DFT (r2SCAN) run on Sn6FeY2 (Cmmm) finished: number of 4d electrons per yttrium atom in filled states = 2.2, band center ε_4d − EF of occupied Y states = -2.22 eV, number of 3d electrons per iron atom in filled states = 6.8, band center ε_3d − EF of occupied Fe states = -2.70 eV, number of 5s electrons per tin atom in filled states = 1.4, band center ε_5s − EF of occupied Sn states = -7.41 eV
DFT (r2SCAN) run on Rh3V (P63/mmc) finished: number of 3d electrons per vanadium atom in filled states = 3.8, band center ε_3d − EF of occupied V states = -2.23 eV, number of 4d electrons per rhodium atom in filled states = 8.2, band center ε_4d − EF of occupied Rh states = -3.25 eV
r2SCAN+rVV10 run on Ag3Rb2CsSb2 (R-3m) finished: number of 5s electrons per antimony atom in filled states = 1.7, occupied Sb 5s band centre relative to the VBM = -8.20 eV, number of 5p electrons per antimony atom in filled states = 4.4, occupied Sb 5p band centre relative to the VBM = -1.08 eV
r2SCAN+rVV10 run on U2Se3S (C2/m) finished: number of 6d electrons per uranium atom in filled states = 2.3, number of 5f electrons per uranium atom in filled states = 2.9, occupied U 5f band centre relative to the VBM = -1.01 eV, number of 4p electrons per selenium atom in filled states = 4.3, occupied Se 4p band centre relative to the VBM = -2.62 eV, number of 3p electrons per sulfur atom in filled states = 4.3
r2SCAN+rVV10 run on C18H20O8P2Pb (C2) finished: number of 6s electrons per lead atom in filled states = 1.9, occupied Pb 6s band centre relative to the VBM = -4.72 eV, number of 6p electrons per lead atom in filled states = 0.8, occupied Pb 6p band centre relative to the VBM = -3.37 eV, number of 1s electrons per hydrogen atom in filled states = 0.7, occupied H 1s band centre relative to the VBM = -5.14 eV
r2SCAN+rVV10 run on Bi2GaNaRb2 (Ibam) finished: number of 4p electrons per rubidium atom in filled states = 6.0, occupied Rb 4p band centre relative to the VBM = -12.24 eV, number of 4s electrons per gallium atom in filled states = 1.2, occupied Ga 4s band centre relative to the VBM = -5.85 eV, number of 4p electrons per gallium atom in filled states = 1.9, number of 6s electrons per bismuth atom in filled states = 1.7
DFT (r2SCAN) run on Hf2Se3 (Cc) finished: number of 5d electrons per hafnium atom in filled states = 3.0, number of 4p electrons per selenium atom in filled states = 4.5, band center ε_4p − EF of occupied Se states = -4.43 eV
DFT (r2SCAN) run on Ga4In5Ag (P4/mmm) finished: number of 4s electrons per gallium atom in filled states = 1.4, band center ε_4s − EF of occupied Ga states = -4.90 eV, number of 4p electrons per gallium atom in filled states = 1.7, band center ε_4p − EF of occupied Ga states = -3.79 eV
r2SCAN+U run on SnCrO4 (I-4m2) finished: number of 3d electrons per chromium atom in filled states = 3.9, band center ε_3d − EF of occupied Cr states = -3.01 eV, number of 5s electrons per tin atom in filled states = 0.6, band center ε_5s − EF of occupied Sn states = -6.89 eV, number of 5p electrons per tin atom in filled states = 0.8, band center ε_5p − EF of occupied Sn states = -4.61 eV
DFT (r2SCAN) run on FeSc4Te (C2/c) finished: number of 5p electrons per tellurium atom in filled states = 4.6, band center ε_5p − EF of occupied Te states = -4.63 eV
r2SCAN+rVV10 run on NiNbSe3 (P21/m) finished: number of 3d electrons per nickel atom in filled states = 8.7, band center ε_3d − EF of occupied Ni states = -1.97 eV, number of 4d electrons per niobium atom in filled states = 4.1, number of 4p electrons per selenium atom in filled states = 4.4, band center ε_4p − EF of occupied Se states = -3.31 eV
DFT (r2SCAN) run on Al3ZnPd12 (P4/mmm) finished: number of 4d electrons per palladium atom in filled states = 9.3, band center ε_4d − EF of occupied Pd states = -2.79 eV, number of 3d electrons per zinc atom in filled states = 10, band center ε_3d − EF of occupied Zn states = -6.93 eV, number of 3p electrons per aluminum atom in filled states = 1.9, band center ε_3p − EF of occupied Al states = -3.90 eV
DFT (r2SCAN) run on InY14La (Amm2) finished: number of 5d electrons per lanthanum atom in filled states = 2.6, band center ε_5d − EF of occupied La states = -1.10 eV, number of 4f electrons per lanthanum atom in filled states = 0.1, band center ε_4f − EF of occupied La states = -0.58 eV, number of 4d electrons per yttrium atom in filled states = 2.0, band center ε_4d − EF of occupied Y states = -0.94 eV
DFT (r2SCAN) run on CrHf6Sb2 (P-62m) finished: number of 5d electrons per hafnium atom in filled states = 3.1, band center ε_5d − EF of occupied Hf states = -1.91 eV, number of 3d electrons per chromium atom in filled states = 5.1, band center ε_3d − EF of occupied Cr states = -1.94 eV, number of 5s electrons per antimony atom in filled states = 1.4, band center ε_5s − EF of occupied Sb states = -10.60 eV
r2SCAN+rVV10 run on ZrAg2Rb2Se3S (P1) finished: number of 4p electrons per rubidium atom in filled states = 6.0, occupied Rb 4p band centre relative to the VBM = -10.89 eV, number of 4d electrons per silver atom in filled states = 9.8, occupied Ag 4d band centre relative to the VBM = -3.53 eV, number of 4d electrons per zirconium atom in filled states = 2.9, number of 4p electrons per selenium atom in filled states = 4.8
DFT (r2SCAN) run on Sr4MnN4 (Pnma) finished: number of 3d electrons per manganese atom in filled states = 5.3, occupied Mn 3d band centre relative to the VBM = -3.14 eV, number of 2p electrons per nitrogen atom in filled states = 4.5, occupied N 2p band centre relative to the VBM = -2.40 eV
DFT (r2SCAN) run on Cu2RhCa2 (Immm) finished: number of 4d electrons per rhodium atom in filled states = 8.9, band center ε_4d − EF of occupied Rh states = -1.91 eV, number of 3d electrons per copper atom in filled states = 9.8, band center ε_3d − EF of occupied Cu states = -3.10 eV
DFT (r2SCAN) run on Hg2Na (P6/mmm) finished: number of 5d electrons per mercury atom in filled states = 10, band center ε_5d − EF of occupied Hg states = -7.47 eV
DFT (r2SCAN) run on Pu6P5Cl (C2/m) finished: number of 3p electrons per chlorine atom in filled states = 5.1, band center ε_3p − EF of occupied Cl states = -6.77 eV
r2SCAN+rVV10 run on Sc2LaRb3Se6 (C2/m) finished: number of 4p electrons per selenium atom in filled states = 4.9, occupied Se 4p band centre relative to the VBM = -1.56 eV
DFT (r2SCAN) run on Li6H5F (C2/m) finished: number of 1s electrons per hydrogen atom in filled states = 1.6, occupied H 1s band centre relative to the VBM = -1.78 eV, number of 2p electrons per fluorine atom in filled states = 5.8, occupied F 2p band centre relative to the VBM = -5.36 eV
DFT (r2SCAN) run on Pd2AgBi (Fm-3m) finished: number of 6p electrons per bismuth atom in filled states = 3.3, band center ε_6p − EF of occupied Bi states = -3.93 eV
DFT (r2SCAN) run on Eu2YbTaO6 (C2/m) finished: number of 5d electrons per europium atom in filled states = 0.9, band center ε_5d − EF of occupied Eu states = -5.31 eV, number of 4f electrons per europium atom in filled states = 6.8, band center ε_4f − EF of occupied Eu states = -0.29 eV, number of 5d electrons per ytterbium atom in filled states = 1.1, band center ε_5d − EF of occupied Yb states = -5.51 eV
r2SCAN+rVV10 run on C26H38N6Ni (C2/m) finished: number of 2p electrons per carbon atom in filled states = 2.9, occupied C 2p band centre relative to the VBM = -5.07 eV